Simulation summary

B5C2 (Pnma)
functional: r2SCAN
magnetic moment: 0.00 μB per atom

Fe16Al4Ge3O32 (P1)
functional: r2SCAN
magnetic moment: 1.13 μB per atom

Sr2Gd2O5 (R-3m)
functional: r2SCAN
magnetic moment: 0.00 μB per atom

Li9Fe6V(PO4)8 (Pm)
functional: HSE06
remark: the magnetic order is undecided
magnetic moment: 0.04 μB per atom

Cu3(SeO3)2F2 (C2/m)
functional: r2SCAN+U+rVV10
magnetic moment: 0.00 μB per atom

ordered SrAuSb0.5As0.5 (Pmmn)
functional: r2SCAN+rVV10
magnetic moment: 0.00 μB per atom

VMoCoAgZnSi (P1)
functional: r2SCAN
remark: the magnetic order is undecided
magnetic moment: 0.00 μB per atom

Fe11CuAl22 (P4/mmm)
functional: r2SCAN
magnetic moment: 0.00 μB per atom

CuFeS2 (I-42d)
functional: r2SCAN
magnetic moment: 0.00 μB per atom

Ti6MnGe (Pm-3)
functional: r2SCAN
magnetic moment: 0.00 μB per atom

ordered Mg1.5Cd0.5Pb (P-4m2)
functional: r2SCAN
magnetic moment: 0.00 μB per atom

Ti6VMn6Fe2Ga2Si (C2/m)
functional: r2SCAN
magnetic moment: 0.03 μB per atom

Ti7CrAl4N4 (P63mc)
functional: r2SCAN
magnetic moment: 0.00 μB per atom

Nd4Cu5O11 (C2/m)
functional: r2SCAN+U
remark: 4f moments left out
magnetic moment: 0.00 μB per atom

Zr2CuGe2 (C2/m)
functional: r2SCAN
magnetic moment: 0.00 μB per atom

WOI2 (P42/mmc)
functional: r2SCAN+rVV10
remark: the magnetic order is undecided
magnetic moment: 0.00 μB per atom

Ge2TaSe4 (P3m1)
functional: r2SCAN+rVV10
magnetic moment: 0.00 μB per atom

Si3S4 (Cmmm)
functional: r2SCAN+rVV10
magnetic moment: 0.00 μB per atom

Y2MgO4 (P63/mmc)
functional: r2SCAN
magnetic moment: 0.00 μB per atom

Sc6AgGaC2 (Fm-3m)
functional: PBEsol
magnetic moment: 0.17 μB per atom

EuYBiAuO6 (P1)
functional: r2SCAN
remark: the magnetic order is undecided
magnetic moment: 0.00 μB per atom

CaNiMoO6 (P-1)
functional: r2SCAN+U
remark: the magnetic order is undecided
magnetic moment: 0.11 μB per atom

CaBi2ZrS6 (P2/c)
functional: r2SCAN
magnetic moment: 0.00 μB per atom

K5Ag8ScF32 (P422)
functional: r2SCAN
magnetic moment: 0.00 μB per atom

Ba2CaMnSe4 (P4/mmm)
functional: r2SCAN
magnetic moment: 0.00 μB per atom

BaAuInO4 (P21/m)
functional: r2SCAN
magnetic moment: 0.00 μB per atom

Pb2TiReO6 (C2/m)
functional: HSE06
magnetic moment: 0.00 μB per atom

Sc4TcRuCdAl (P4/mmm)
functional: r2SCAN
magnetic moment: 0.00 μB per atom

Zn2Ga2O5 (P63/mmc)
functional: r2SCAN
magnetic moment: 0.00 μB per atom

chalcopyrite CdGeAs2 (I-42d)
functional: r2SCAN+rVV10
magnetic moment: 0.00 μB per atom

BiTaO5 (Cc)
functional: r2SCAN
magnetic moment: 0.00 μB per atom

CaCuSb (P63/mmc)
functional: r2SCAN
magnetic moment: 0.00 μB per atom